crystal; case; functional; remark; isotropic hf interaction constant a of ⁶⁹Ga [MHz]; dipolar hyperfine coupling T(⁶⁹Ga) (A∥ = A_iso + 2T) [MHz]
GaAs; beryllium-vacancy pair (Be_Ga–V_As), charge +1, spin 1/2, about Cs symmetry, nucleus: Ga with 3 As at 2.45 to 2.46 Å, with the most spin; PBEsol on HSE06 geometries; "this charge is never the stable one; the isotropic part lacks core polarization"; 640; 59.4